DFT-r2SCAN run on non-crystalline Ga2O3, Ga atom (neighbours O at 1.89, 1.91, 2.03 and 2.06 Å; H at 1.52 Å; nearest metal Ga at 2.84 Å; 1.52 Å from the defect) at an O vacancy holding one H (charge -1; as H on metal; the missing O was bonded to 3 Ga; nearest metals Ga at 1.6 Å, Ga at 1.6 Å, Ga at 2.1 Å, Ga at 3.3 Å and Ga at 3.4 Å) (remark: not checked against measurements; a learned potential made the glass; metals trap two of the electrons, and in HSE06 such forms are almost never as stable as charge +1; without the cell's charged background, about 0.2 eV higher per unit of positive charge; with the core hole its sign may differ) finished: initial-state Ga 1s core-level binding energy shift relative to the Ga average in the defect-free film = -0.12 eV, initial-state gallium 1s core-electron binding energy minus that of the same atom without the defect = -0.34 eV
ωB97M-V//ωB97X-D3(BJ) run on the gas-phase dissociative ionization e⁻ + AlCl(SH) → AlCl⁺ + SH + 2 e⁻ (remark: not checked against measurements) finished: thermochemical threshold at 0 K = 11.13 eV
ωB97M(2)//ωB97M-V run on gas-phase reaction SbBr3 + NH3 → SbBr2(NH2) + HBr (remark: not checked against measurements; the saddle lies below the separated products; the barrier from the reactants' complex may be much higher) finished: single-step enthalpy of the transition state relative to separated reactants at 298 K = 54.9 kJ/mol
r2SCAN+rVV10 run on one Zn adatom on free-standing monolayer h-BN carrying a single Stone-Wales defect, at the highest point of the minimum-energy path through the sheet (remark: the atom heals the defect) finished: ΔE_def(sheet) = 3.99 eV
DFT-r2SCAN run on LiNbO3 (lithium niobium oxide) in R3c, LiNbO3-type, uniaxial tension along [2-1-13], other stress components relaxed finished: minimum eigenvalue of the acoustic tensor at 7.5% tensile strain = 17.8 GPa
ωB97X-D3(BJ) run on gas-phase proton-transfer reaction GeH4 + CH3OH → GeH3OCH3 + H2 finished: molar reaction entropy Δ_rS at T = 298 K and p = 1 bar = -17.3 J/(mol K), zero-point vibrational energy contribution to the heat of reaction = -15.3 kJ/mol
transition-state theory on rev-vdW-DF2//r2SCAN+rVV10 run on clean (110) facet of W, reaction [S]* + Hf(NMe2)4 → NMe2* + [S]Hf(NMe2)3 (Hf(NMe2)4 = tetrakis(dimethylamido)hafnium) at a full inhibitor layer of butanethiol (bound by BuSH → C4H9* + S* + ½ H2; 2.7 per nm²), less one molecule per cell,, at a gas pressure of 10 Pa, in a 1.48 nm² simulation cell (remark: not checked against measurements; no saddle was found; the products lie above the transition state; with estimated vibrations) finished: log10 of the net rate per site in s⁻¹ at 150 °C, ignoring competing reactions = -34.5, log10 of the net rate per site in s⁻¹ at 250 °C, ignoring competing reactions = -27.4, log10 of the net rate per site in s⁻¹ at 350 °C, ignoring competing reactions = -22.6
PBE0-D3(BJ) on r2SCAN+rVV10 geometries run on F-doped silicon oxide (SiOF) with 7 at.% F (amorphous Si36F8O68 model), reaction Si-F + NH3 → Si-NH2 + HF of one molecule with one Si-F bond, single representative bond, r = 1.58 Å, attacked Si: r(Si-F) = 1.58 Å, r(Si-O) = 1.60/1.61/1.61 Å, leaving F: bound to 1 Si (remark: not checked against measurements; the glass is a bond-switching model) finished: initial-state energy (molecule next to the bond) referenced to the free gas and the bare glass = -0.32 eV
r2SCAN+rVV10 run on a free-standing (101) film of 8 cation layers cut from polar orthorhombic (Pca21) ZrO2, polar axis c, at -1.5% biaxial strain, bare, faces named by its polarization as cut (remark: not checked against measurements; the film left that phase as it relaxed, and what it became depends on the search) finished: ⟨M–O⟩ bond length of 2-coordinated O at the positive polar (P⁺) termination = 2.05 Å, average q_Bader of O bound to 2 cations (P+ face) = -1.27 e, ⟨M–O⟩ bond length of 3-coordinated O at the positive polar (P⁺) termination = 2.12 Å, average q_Bader of O bound to 3 cations (P+ face) = -1.31 e
transition-state theory on r2SCAN+rVV10 run on Ge(100)-(2×1), with one H on each dimer atom, reaction Ge-H* + TiCl4 → Ge-TiCl3* + HCl (ligand exchange on a hydrogen-ended surface), 1.28 nm² cell (remark: not checked against measurements) finished: log10 of the gas-surface reaction rate in s⁻¹ per free site at a reactant gas pressure of 1 Torr and 100 °C = -10.4, log10 of the gas-surface reaction rate in s⁻¹ per free site at a reactant gas pressure of 1 Torr and 200 °C = -7.8, log10 of the gas-surface reaction rate in s⁻¹ per free site at a reactant gas pressure of 1 Torr and 300 °C = -6.1, log10 of the gas-surface reaction rate in s⁻¹ per free site at a reactant gas pressure of 1 Torr and 400 °C = -4.9, lg(k/s⁻¹), adsorbed state → TS, at 100 °C = -4.3, lg(k/s⁻¹), adsorbed state → TS, at 200 °C = -0.7
HSE06 on r2SCAN geometries run on GaN (P63mc) with Si on 2.78% of the Ga sites (1.2×10²¹ cm⁻³), periodic array of neutral dopants, at the undoped r2SCAN lattice, no spin-orbit coupling (remark: this method missed its lab check) finished: theoretical band gap change of the undoped host at the same electron concentration in a jellium background = -0.132 eV, blue shift of the absorption edge of the undoped host at the same electron concentration in jellium = 1.437 eV, Drude effective mass of the pure host with as many conduction electrons on a homogeneous positive background = 0.436 m_e, unscreened plasma energy ħω_p of the undoped host at the same electron density in jellium = 1.96 eV
DFT-r2SCAN run on 4H-SiC in P63mc, H_i, 4H structure, net charge +1 (remark: such values missed their lab check) finished: C 1s binding energy shift relative to defect-free bulk in the initial-state approximation (single atom 3.3 Å from the defect centre) = 0.48 eV